Calculated properties

With B3PW91, we obtain for C4H9N5 (C2/c) (-1.5% biaxial strain in the (001) plane) a calculated energy band gap of 7.27 eV. With DFT (r2SCAN), we obtain for CuSrO2 (Cmcm) a volume per atom of 14.3 A^3/atom. Calculations on LiZrIrSi (F-43m) (on the lattice of LiTiIrSi) with SCAN+rVV10 yield a calculated smallest direct gap of 2.315 eV. Calculations on GaFeTi (I4mm) (on the lattice of VFeGa) with rSCAN yield a density of states N(E) averaged over approximately EF ± 0.2 eV of 0.867 states/eV per atom and an avg. Fermi velocity vF of 2.225 10⁵ m/s.